According to r²SCAN with HSE06 band edges, cobalt on the copper site (CoCu) in cuprite copper(I) oxide (with the pure elements as reservoirs) (remark: not checked against measurements) has a formation energy with Fermi level in mid gap of 0.28 eV and a most stable charge with Fermi level in mid gap of 0.00 e.
According to rev-vdW-DF2 with HSE06 band edges, tantalum on the aluminum site (TaAl) in zinc blende aluminum phosphide [F-43m] (with the pure elements as reservoirs) (remark: not checked against measurements) has a formation energy with Fermi level in mid gap of 2.61 eV and a most stable charge with Fermi level in mid gap of 1 e.
At the r²SCAN with HSE06 band edges level, sodium on the zinc site (NaZn) in zinc blende ZnSe [F-43m] (with the pure elements as reservoirs) (remark: not checked against measurements) shows a formation energy with Fermi level in mid gap of 0.32 eV and a most stable charge with Fermi level in mid gap of -1 e.
At the r²SCAN with HSE06 band edges level, interstitial W in HfZrO4 [Cmmm] (with the pure elements as reservoirs) (remark: a lower state may be missing; an unsure finite-size correction; not checked against measurements) shows a formation energy with Fermi level in mid gap of 2.57 eV and a most stable charge with Fermi level in mid gap of 4 e.
According to rev-vdW-DF2 with HSE06 band edges, an interstitial chlorine atom (Cl<sub>i</sub>) in 2H-tungsten disulfide [P6<sub>3</sub>/mmc] (with the pure elements as reservoirs) (remark: a lower state may be missing; not converged with the cell's size; not checked against measurements) has a formation energy with Fermi level in mid gap of 2.28 eV and a most stable charge with Fermi level in mid gap of -1 e.
According to rev-vdW-DF2 with HSE06 band edges, an interstitial tungsten atom (W<sub>i</sub>) in alpha-tin monoxide [P4/nmm] (with the pure elements as reservoirs) (remark: an unsure finite-size correction; a lower state may be missing; not checked against measurements) has a formation energy with Fermi level in mid gap of 3.94 eV and a most stable charge with Fermi level in mid gap of 0.00 e.
According to rev-vdW-DF2 with HSE06 band edges, titanium on the gallium site (TiGa) in zinc blende gallium arsenide (with the pure elements as reservoirs) (remark: not checked against measurements) has a formation energy with Fermi level in mid gap of 0.72 eV and a most stable charge with Fermi level in mid gap of 1 e.
At the rev-vdW-DF2 with HSE06 band edges level, I on C's site in 3C-SiC [F-43m] (with the pure elements as reservoirs) (remark: not converged with the cell's size; an unsure finite-size correction; not checked against measurements) shows a formation energy with Fermi level in mid gap of 7.60 eV and a most stable charge with Fermi level in mid gap of 3 e.
At the rev-vdW-DF2 with HSE06 band edges level, carbon on the barium site (CBa) in tetragonal BTO [P4mm] (with the pure elements as reservoirs) (remark: the perfect host is probably unstable at 0 K; not checked against measurements) shows a formation energy with Fermi level in mid gap of 5.99 eV and a most stable charge with Fermi level in mid gap of 2 e.
According to HSE06, arsenic on the calcium site (AsCa) in cubic calcium fluoride (with the pure elements as reservoirs) (remark: not checked against measurements) has a formation energy with Fermi level in mid gap of 8.09 eV, a most stable charge with Fermi level in mid gap of 1 e, a formation energy with Fermi level at valence band top (charge +3) of -1.61 eV, a formation energy with Fermi level at valence band top (charge +1) of 3.36 eV, a formation energy with Fermi level at valence band top (charge 0) of 9.29 eV and a formation energy with Fermi level at valence band top (charge -1) of 15.60 eV.
According to rev-vdW-DF2 with HSE06 band edges, interstitial N in YAG (Y3Al5O12) [Ia-3d] (with the pure elements as reservoirs) (remark: a lower state may be missing; not checked against measurements) has a formation energy with Fermi level in mid gap of 5.18 eV and a most stable charge with Fermi level in mid gap of 0.00 e.
At the rev-vdW-DF2 with HSE06 band edges level, interstitial Cr in In4AsP3 [P-43m] (an ordered alloy, with the pure elements as reservoirs) (remark: a lower state may be missing; not checked against measurements) shows a formation energy with Fermi level in mid gap of 1.62 eV and a most stable charge with Fermi level in mid gap of 1 e.